{"compound": "GaAs", "space_group": "F-43m", "system": "Sn on Ga's site at the Ga core of the Frank partial of vacancy type, Burgers vector 1/3⟨111⟩, line along ⟨110⟩, fault plane (111), lowest core structure found, one defect per 16.0 Å of line", "method": "DFT-r2SCAN", "nearest-neighbor distance of Sn in bulk, q = +1 [Å]": 2.60, "Löwdin atomic charge on Sn in the bulk (q = +1) [e]": 0.50}
{"compound": "Sn atom inserted into amorphous Si₂N₂O", "system": "charge state 0, averaged over the lowest-energy site in each cell", "method": "DFT-r2SCAN", "remark": "this method missed its lab check; a learned potential made the glass; the guest binds to a flaw of the glass in some cells", "nearest-neighbor distance of Sn [Å]": 2.18}